Simulation summary

We ran LDA on Ca3CdO4 (space group Pmmm, no. 47) and found that its computed band gap is 2.12 eV.

When Au2InAlS2Se2 (space group C2, no. 5) (-3% biaxial strain in the (010) plane) is calculated with LDA, the computed band gap is 1.59 eV.

We ran HISS on MnNi5 (space group Cmmm, no. 65) (+1.12% shear strain between [100] and [010]) and found that its computed band gap is 0.00 eV.

When TiRh3 (space group Pm-3m) (-3% uniaxial strain along [111]) is calculated with HSE06, the computed band gap is 0.00 eV. Experiment gives unstrained TiRh3 (Pm-3m) a band gap of 0 eV (a metal, no gap).

We ran QSGW on IO2F (space group Cc) and found that its computed band gap is 5.02 eV.

When YIrAl2 (space group Cmcm, no. 63) is calculated with HSE06, the computed band gap is 0.00 eV.

We ran PBEsol on CaLaNO (space group R3m) and found that its computed band gap is 1.69 eV.

We ran HISS+SOC on OsP4 (space group C2221, no. 20) and found that its computed band gap is 1.74 eV. As measured, OsP4 (r, CdP4 type, P21/c) has a band gap of 0.4 eV (powder, 300 to 500 K, thermal gap, twice the resistivity activation energy, resistivity vs temperature).

We ran MGGAC on HfZrGe2O8 (space group I-4m2, no. 119) and found that its computed band gap is 5.48 eV.

We ran r2SCAN0+SOC on Ga3Al5Sb8 (space group R3m) and found that its computed band gap is 1.66 eV.

When Al4P3Sb (space group P3m1, no. 156) (on the lattice of Ga4P3Sb) is calculated with SCAN, the computed band gap is 0.55 eV.

When TiSn3S3Se5 (space group P3m1) (+1.6% uniaxial strain along [1-100]) is calculated with LDA (VWN) (remark: doubtful: the cells may differ in a second way, such as a distortion that only some of them made, so their differences needn't come from the stated change), the computed band gap is 0.21 eV.

We ran HSE06+D3 on In2TeSe (space group Cm, no. 8) (+3% uniaxial strain along [010], other dimensions held) and found that its computed band gap is 1.02 eV.

When Ta4Ni3 (space group P6/mmm, no. 191) is calculated with HSEsol+SOC, the computed band gap is 0.00 eV.

When ScTaO4 (space group P21/c, no. 14) is calculated with r2SCAN, the computed band gap is 3.11 eV.

We ran HSE06 on MgTlO6Br (space group P312, no. 149) (remark: doubtful) and found that its computed band gap is 1.16 eV.